Simulation summary

HSE06 ΔSCF run on SiO2/Si0.75Ge0.25(001) system with the in-plane lattice parameter fixed to that of Si, Si atom (bonded to 3 Si at 2.32 to 2.36 Å and 1 Ge at 2.39 Å; 3.8 Å from the defect's centre; 7.8 Å into the Si0.75Ge0.25 from the interface) at a Ge vacancy (charge -1; spin moment 1 μB; 7.7 Å into the Si0.75Ge0.25 from the interface) in a stack (remark: atoms' shifts narrowly missed their lab check; one small model of the interface; the alloy is an ordered stand-in; the mean of any spin-split line; the frozen core made Si's shifts 12% too large in test molecules) finished: Si 2p core-level shift relative to the mean binding energy inside defect-free Si0.75Ge0.25 = -0.59 eV
r2SCAN ΔSCF on HSE06 geometries run on monoclinic HfO2(001) on amorphous SiO2, Si atom (bonded to 5 O at 1.66 to 1.80 Å; 2.6 Å from the defect's centre; 0.5 Å into the amorphous SiO2 from the interface) at an O vacancy (charge +2; 2.0 Å into the amorphous SiO2 from the interface) in a stack (remark: atoms' shifts narrowly missed their lab check; one small model of the interface; atoms move off their sites; the frozen core made Si's shifts 12% too large in test molecules) finished: Si 2p chemical shift from the average binding energy in the bulk-like region of the amorphous SiO2 in the absence of the defect = 0.02 eV
HSE06 ΔSCF run on SiO2/Si3N4 interface, Si atom (bonded to 3 O at 1.63 to 1.67 Å and 1 Si at 2.48 Å; 1.3 Å from the defect's centre; 5.3 Å into the amorphous SiO2 from the other interface) at an O vacancy (charge 0; 5.1 Å into the amorphous SiO2 from the interface) in a stack (remark: atoms' shifts narrowly missed their lab check; one small model of the interface; the frozen core made Si's shifts 12% too large in test molecules) finished: Si 2p core-level shift relative to the same atom in the defect-free structure = -0.58 eV
HSE06 ΔSCF on r2SCAN geometries run on hexagonal BN, Va_N-Si_B pair, at the measured lattice, charge +2, atom: Si with 3 N at 1.69 to 1.97 Å, part of the defect (remark: such values missed their lab check; the frozen core may make Si's shifts 10 to 20% too large) finished: Si 2p core-level binding energy shift relative to substitutional Si on the B site in charge state +1 = 1.18 eV
r2SCAN ΔSCF on HSE06 geometries run on Al2O3/Si(001), Si atom (bonded to 4 Si at 2.35 to 2.37 Å; 5.6 Å from the defect's centre; 8.6 Å into the Si from the other interface) at interstitial H (charge -1; 7.4 Å into the Si from the interface) in a stack (remark: atoms' shifts narrowly missed their lab check; one small model of the interface; the frozen core made Si's shifts 12% too large in test molecules) finished: Si 2p core-level binding-energy shift ΔE_B from the average peak position inside the pristine silicon = -0.33 eV
PBEsol ΔSCF on HSE06 geometries run on SiO2/4H-SiC(11-20) stack, Si atom (bonded to 3 O at 1.62 to 1.65 Å and 1 Si at 2.49 Å; 1.3 Å from the defect's centre; 3.8 Å into the amorphous SiO2 from the interface) at an O vacancy (charge 0; 3.9 Å into the amorphous SiO2 from the interface) in a stack (remark: atoms' shifts narrowly missed their lab check; one small model of the interface; the frozen core made Si's shifts 12% too large in test molecules; includes this model's interface dipole) finished: Si 2p BE shift (reference: mean peak position inside defect-free 4H-SiC) = 2.04 eV, initial-state component of the Si 2p binding-energy shift, referenced to the average peak position inside pristine 4H-SiC = 1.01 eV, screening contribution to the Si 2p binding-energy shift, referenced to the average peak position inside the 4H-SiC without the defect = 1.03 eV
r2SCAN ΔSCF on HSE06 geometries run on HfO2/Si(001), Si atom (bonded to 1 O at 1.70 Å and 2 Si at 2.41 to 2.43 Å; 3.9 Å from the defect's centre; 0.3 Å into the Si from the interface) at an O vacancy with added H (charge +1; 1.7 Å into the amorphous HfO2 from the interface) in a stack (remark: atoms' shifts narrowly missed their lab check; one small model of the interface; atoms move off their sites; the passivant doesn't stay bonded at the defect; the frozen core made Si's shifts 12% too large in test molecules) finished: Si 2p core-level binding-energy shift ΔE_B from the average peak position inside the pristine silicon = 1.26 eV
r2SCAN ΔSCF run on 4H-SiC (space group P63mc), Va_C-Ge_Si pair, 4H polytype, charge 0, on the C site with 4 Si at 1.89 Å and the Si site with 4 C at 1.89 to 1.90 Å, atom: Si with 3 C at 1.87 to 1.99 Å, 1.9 Å from the defect (remark: such values missed their lab check; the frozen core may make Si's shifts 10 to 20% too large) finished: silicon 2p core-electron binding energy minus its value at the same site in the defect-free lattice = -0.46 eV, Si 2p core-level shift with respect to the site-averaged pristine bulk value = -0.44 eV, initial-state term of ΔE_B(Si 2p) (defective minus perfect crystal, same site) = 0.13 eV, ΔE_B(Si 2p) due to final-state effects (vs. the same site in the pristine host) = -0.59 eV
r2SCAN ΔSCF on HSE06 geometries run on bilayer of a-SiO2 on top of a-InGaZnO4, Si atom (bonded to 4 O at 1.58 to 1.68 Å; 3.3 Å from the defect's centre; 0.3 Å into the amorphous SiO2 from the interface) at an O vacancy (charge +2; 3.2 Å into the amorphous SiO2 from the interface) in a stack (remark: atoms' shifts narrowly missed their lab check; one small model of the interface; includes a wider rearrangement of the stack; atoms move off their sites; the frozen core made Si's shifts 12% too large in test molecules) finished: Si 2p core-level shift relative to the same atom in the defect-free structure = 0.86 eV
PBEsol ΔSCF on HSE06 geometries run on SiO2/Si(110), Si atom (bonded to 1 H at 1.70 Å and 4 Si at 2.34 to 2.52 Å; bonded to the added H; 7.0 Å into the Si from the interface) at interstitial H (charge -1; 8.4 Å into the Si from the interface) in a stack (remark: atoms' shifts narrowly missed their lab check; one small model of the interface; the frozen core made Si's shifts 12% too large in test molecules) finished: Si 2p core-level shift relative to the same atom in the defect-free structure = -0.43 eV, initial-state component of the Si 2p CLS vs. the same atom in the defect-free cell = -0.45 eV, final-state contribution to the Si 2p core-level shift relative to the same atom without the defect = 0.02 eV
HSE06 ΔSCF run on SiO2 on the polar planes of GaN, Si atom (bonded to 3 O at 1.58 to 1.79 Å and 1 N at 1.74 Å; 1.9 Å from the defect's centre; 1.0 Å into the amorphous SiO2 from the interface at the N face (000-1) of GaN) at an O vacancy (charge +2; 2.7 Å into the amorphous SiO2 from the interface at the N face (000-1) of GaN) in a stack (remark: atoms' shifts narrowly missed their lab check; one small model of the interface; the frozen core made Si's shifts 12% too large in test molecules) finished: Si 2p chemical shift from the average binding energy in the bulk-like region of the amorphous SiO2 in the absence of the defect = 1.52 eV
r2SCAN ΔSCF on HSE06 geometries run on SiO2/Si0.5Ge0.5(001) system with the in-plane lattice parameter fixed to that of Si, Si atom (bonded to 3 O at 1.62 to 1.65 Å and 1 Si at 2.58 Å; 1.3 Å from the defect's centre; 1.2 Å into the amorphous SiO2 from the interface) at an O vacancy (charge 0; 0.7 Å into the amorphous SiO2 from the interface) in a stack (remark: atoms' shifts narrowly missed their lab check; one small model of the interface; the alloy is an ordered stand-in; the frozen core made Si's shifts 12% too large in test molecules; includes this model's interface dipole) finished: Si 2p core-level shift relative to the mean binding energy inside defect-free Si0.5Ge0.5 = 2.97 eV
HSE06 ΔSCF run on HfO2/SiO2 on Si0.75Ge0.25(001) strained to Si, Si atom (bonded to 3 Si at 2.36 to 2.38 Å and 1 Ge at 2.42 Å; 5.6 Å from the defect's centre; 1.7 Å into the Si0.75Ge0.25 from the Si0.75Ge0.25/SiO2 interface at the channel's upper face) at interstitial H (charge 0; spin moment 1 μB; 1.4 Å into the amorphous SiO2 from the Si0.75Ge0.25/SiO2 interface at the channel's upper face) in a stack (remark: atoms' shifts narrowly missed their lab check; one small model of the interface; the alloy is an ordered stand-in; the mean of any spin-split line; the frozen core made Si's shifts 12% too large in test molecules) finished: Si 2p core-level shift relative to the same atom in the defect-free structure = -0.01 eV
r2SCAN ΔSCF on HSE06 geometries run on bilayer of a-ZrO2 on top of a-SiO2, Si atom (bonded to 3 O at 1.66 to 1.70 Å and 1 Zr at 2.88 Å; 1.4 Å from the defect's centre; 0.9 Å into the amorphous SiO2 from the interface) at an O vacancy (charge 0; 0.3 Å into the amorphous ZrO2 from the interface) in a stack (remark: atoms' shifts narrowly missed their lab check; one small model of the interface; the frozen core made Si's shifts 12% too large in test molecules) finished: Si 2p chemical shift from the average binding energy in the bulk-like region of the amorphous SiO2 in the absence of the defect = -1.87 eV
r2SCAN ΔSCF on HSE06 geometries run on orthorhombic-phase (100) Hf0.5Zr0.5O2 on top of a-SiO2, Si atom (bonded to 3 O at 1.61 to 1.66 Å and 1 Si at 2.27 Å; 2.6 Å from the defect's centre; 1.6 Å into the amorphous SiO2 from the interface) at an O vacancy (charge 0; 0.6 Å into the amorphous SiO2 from the interface) in a stack (remark: atoms' shifts narrowly missed their lab check; one small model of the interface; the alloy is an ordered stand-in; includes a wider rearrangement of the stack; the frozen core made Si's shifts 12% too large in test molecules) finished: Si 2p chemical shift from the average binding energy in the bulk-like region of the amorphous SiO2 in the absence of the defect = -1.45 eV
PBEsol ΔSCF on HSE06 geometries run on heteroepitaxial Si0.75Ge0.25 on Si(001) constrained to the substrate's in-plane lattice constant, Si atom (bonded to 3 Si at 2.35 to 2.40 Å; 2.1 Å from the defect's centre; 7.6 Å into the Si from the other interface) at a Si vacancy (charge -1; spin moment 1 μB; 7.5 Å into the Si from the interface) in a stack (remark: atoms' shifts narrowly missed their lab check; one small model of the interface; the mean of any spin-split line; includes a move of the unpaired electrons, which photoemission may not show; the frozen core made Si's shifts 12% too large in test molecules; includes this model's interface dipole) finished: Si 2p core-level shift relative to the mean binding energy inside defect-free Si0.75Ge0.25 = -0.83 eV
r2SCAN ΔSCF on HSE06 geometries run on Si3N4 on the polar planes of Al0.25Ga0.75N, Si atom (bonded to 3 N at 1.77 to 1.86 Å; 0.0 Å from the defect's centre; 5.2 Å into the amorphous Si3N4 from the interface at the N face (000-1) of Al0.25Ga0.75N) at a Si dangling bond (backed by three N) (charge -1; 5.2 Å into the amorphous Si3N4 from the interface at the N face (000-1) of Al0.25Ga0.75N) in a stack (remark: atoms' shifts narrowly missed their lab check; one small model of the interface; the frozen core made Si's shifts 12% too large in test molecules) finished: Si 2p core-level shift relative to the same atom in the defect-free structure = -1.85 eV
HSE06 ΔSCF run on La-incorporated HfO2/SiO2 on Si(001), Si atom (bonded to 1 O at 1.64 Å, 1 Cl at 2.04 Å and 2 Si at 2.36 to 2.37 Å; bonded to the added Cl; 0.5 Å into the Si from the Si/SiO2 interface at the channel's lower face) at a Si dangling bond (backed by two Si and one O) with added Cl (charge 0; 0.4 Å into the amorphous SiO2 from the Si/SiO2 interface at the channel's lower face) in a stack (remark: atoms' shifts narrowly missed their lab check; one small model of the interface; the frozen core made Si's shifts 12% too large in test molecules) finished: Si 2p core-level binding-energy shift ΔE_B from the average peak position inside the pristine silicon = 1.78 eV
PBEsol ΔSCF on HSE06 geometries run on Si3N4 on the polar planes of GaN, Si atom (bonded to 3 N at 1.77 to 1.85 Å; 0.0 Å from the defect's centre; 5.2 Å into the amorphous Si3N4 from the interface at the N face (000-1) of GaN) at a Si dangling bond (backed by three N) (charge -1; 5.2 Å into the amorphous Si3N4 from the interface at the N face (000-1) of GaN) in a stack (remark: atoms' shifts narrowly missed their lab check; one small model of the interface; the frozen core made Si's shifts 12% too large in test molecules) finished: Si 2p core-level shift relative to the same atom in the defect-free structure = -1.62 eV, initial-state component of the Si 2p CLS vs. the same atom in the defect-free cell = -1.24 eV, final-state contribution to the Si 2p core-level shift relative to the same atom without the defect = -0.38 eV